DFT results

Rb2NaSnF6 (Fm-3m) by r2SCAN meta-GGA -> mean atomic volume 17.0 Å³/atom
Bi2O2S (I4/mmm) by vdW-DF-cx -> mean atomic volume 17.5 Å³/atom